Simulation summary

a mean-field microkinetic model on optB88-vdW//rev-vdW-DF2 (worse than guessing on published processes) gives thermal atomic layer deposition of Mo on Mo(110) from MoOCl4 and N2H4, with MoOCl4 dosed first (doses: 10 Pa for 2 s then 100 Pa for 10 s, with 5 s purges) (remark: this model missed its lab check; saturation is unsure, as dense layers rebuild the surface; no growth of Mo, with solid MoO2 favoured; that may be false, as this functional puts deposition too far uphill) a net Mo growth per cycle (200 °C) of 0.00 atoms/nm², a net Mo growth per cycle (300 °C) of 0.00 atoms/nm² and a net Mo growth per cycle (400 °C) of 0.00 atoms/nm².